| compound | case | theory | remark | result |
|---|---|---|---|---|
| 5-atom aluminum cluster on the (110) surface of molybdenum | energetically preferred 3D or upright adsorption geometry | r2SCAN+rVV10 | - | shortest Al-Al distance in the cluster 2.56 Å; distance to the nearest surface Mo atom 2.52 Å; Σm_Hirshfeld over the cluster atoms (spin only) 0.0 Bohr magnetons; E_adh, frozen free-cluster reference (positive = bound) 12.68 eV |
| Al 3-mer on clean Si(100) reconstructed p(2×2) with buckled dimers | most favorable lying-down configuration | r2SCAN+rVV10 | - | shortest Al-Al distance in the cluster 2.72 Å; distance to the nearest surface Si atom 2.49 Å; net Bader charge of the cluster 3.06 e; Σm_Hirshfeld over the cluster atoms (spin only) 0.2 Bohr magnetons; E_adh, frozen free-cluster reference (positive = bound) 8.45 eV |
| a 3-atom Al cluster on TiN(111), with a full layer of O in the places of the next N | lowest heaped or upright form | r2SCAN+rVV10 | an idealized termination | shortest Al-Al distance in the cluster 2.61 Å; distance to the nearest surface O atom 1.82 Å; net Bader charge of the cluster 3.53 e; Σm_Hirshfeld over the cluster atoms (spin only) 0.9 Bohr magnetons; E_adh, frozen free-cluster reference (positive = bound) 6.08 eV |
| a 5-atom Al cluster on Rh(111) | lowest heaped or upright form | DFT (PBEsol) | - | shortest Al-Al distance in the cluster 2.58 Å; distance to the nearest surface Rh atom 2.36 Å; net Bader charge of the cluster 4.44 e; Σm_Hirshfeld over the cluster atoms (spin only) 0.0 Bohr magnetons; E_adh, frozen free-cluster reference (positive = bound) 14.33 eV |
| Al_2 adsorbed on pristine β-Si3N4(0001) | most favorable lying-down configuration | r2SCAN+rVV10 | the surface is metastable, as it has a lower form | shortest Al-Al distance in the cluster 2.59 Å; distance to the nearest surface N atom 1.86 Å; net Bader charge of the cluster 2.69 e; Σm_Hirshfeld over the cluster atoms (spin only) 0.0 Bohr magnetons; E_adh, frozen free-cluster reference (positive = bound) 7.14 eV |
| a 5-atom Al cluster on bare α-Al2O3(0001) | lowest flat-lying form | r2SCAN+rVV10 | the flat form isn't level | shortest Al-Al distance in the cluster 2.58 Å; distance to the nearest surface O atom 1.85 Å; Σm_Hirshfeld over the cluster atoms (spin only) 0.3 Bohr magnetons; E_adh, frozen free-cluster reference (positive = bound) 7.84 eV |
| Al 4-mer on clean Ge(100) reconstructed p(2×2) with buckled dimers | most favorable lying-down configuration | r2SCAN+rVV10 | - | shortest Al-Al distance in the cluster 2.79 Å; distance to the nearest surface Ge atom 2.55 Å; net Bader charge of the cluster 3.61 e; Σm_Hirshfeld over the cluster atoms (spin only) 0.0 Bohr magnetons; E_adh, frozen free-cluster reference (positive = bound) 9.37 eV |
| 4-atom aluminum cluster on the (0001) surface of ruthenium | energetically preferred 3D or upright adsorption geometry | r2SCAN+rVV10 | the program warned about an electronic state | shortest Al-Al distance in the cluster 2.56 Å; distance to the nearest surface Ru atom 2.41 Å; net Bader charge of the cluster 3.11 e; Σm_Hirshfeld over the cluster atoms (spin only) 0.0 Bohr magnetons; E_adh, frozen free-cluster reference (positive = bound) 10.84 eV |